Calculated properties

At the r²SCAN level, a Bi substitutional on Ta in hexagonal S4TaW (P-6m2, no. 187) (1 in 4) (remark: doubtful: it includes the strain energy of another functional's geometry) shows a ΔE_sub of 5.57 eV. At the PBEsol level, Sn substituting for Ga in Ga3Al3As3SbP2 (P31m) (1 in 9) (remark: doubtful) shows a ΔE_sub of 1.23 eV. According to MACE-MPA-0 (machine-learned potential), a Bi substitutional on Te in moncheite (PtTe2) (1 in 18) (remark: doubtful: it includes the strain energy of another functional's geometry) has a ΔE_sub of 0.24 eV. According to rVV10, Br substituting for S in WMoS2Te2 (P-6m2) (under -1.6% of biaxial strain in the (0001) plane (on the ordered crystal's own axes), 1 in 8) has a ΔE_sub of 1.18 eV. At the SevenNet-0 (machine-learned potential) level, a Ge substitutional on Al in orthorhombic AlGaN2 (Pmc21, no. 26) (1 in 8) shows a ΔE_sub of 2.81 eV. At the r²SCAN level, Ge substituting for P in TlInP2S7 (C2) (1 in 6) (remark: doubtful: it includes the strain energy of another functional's geometry) shows a ΔE_sub of 1.07 eV. According to LDA, a substitutional P atom in cubic C (Fd-3m, no. 227) (1 in 54) (remark: doubtful: it includes the strain energy of another functional's geometry) has a ΔE_sub of 6.37 eV. At the PBEsol level, a Li substitutional on Ni (site 1 of 2) in orthorhombic CoNi3Si8 (Cmmm, no. 65) (1 in 6) shows a ΔE_sub of 2.74 eV. According to MACE-MPA-0+D3(BJ) (machine-learned potential), a Se substitutional on I in alpha-INTi (Pmmn, no. 59) (1 in 8) has a ΔE_sub of 0.89 eV. According to MACE-MPA-0 (machine-learned potential), a Cl substitutional on S (next to 3 Mo) in hexagonal MoS4V (P-6m2, no. 187) (1 in 16) (remark: doubtful: it includes the strain energy of another functional's geometry) has a ΔE_sub of 0.81 eV. According to LDA, a Te substitutional on Se (site 1 of 3) in trigonal Cd2SSe (P3m1, no. 156) (1 in 9) (remark: doubtful: it includes the strain energy of another functional's geometry) has a ΔE_sub of 0.55 eV. According to PET-OMat-S (machine-learned potential), a Li substitutional on Mg in NiAs-type MgS (P63/mmc, no. 194) (1 in 18) has a ΔE_sub of 0.28 eV. According to SevenNet-l3i5 (machine-learned potential), Cr substituting for Ni in NiCo2S4 (I41/amd) (1 in 4) has a ΔE_sub of 0.40 eV. According to r²SCAN+rVV10, Sn substituting for Al (next to 6 Ni) in PtNi2CuAl6 (P3m1) (1 in 18) has a ΔE_sub of 1.10 eV. At the SevenNet-l3i5 (machine-learned potential) level, a Ge substitutional on Ga in trigonal GaIn3SSe3 (P3m1, no. 156) (1 in 4) (remark: doubtful: it includes the strain energy of another functional's geometry) shows a ΔE_sub of 0.79 eV. According to MACE-MPA-0 (machine-learned potential), a Ni substitutional on Fe in Heusler Co2FeSi (1 in 8) has a ΔE_sub of 0.22 eV.